Cd2Hg4STe5 (space group P3m1) by PBEsol => lowest zone-center optical phonon frequency (negative if imaginary) 14.92 cm^-1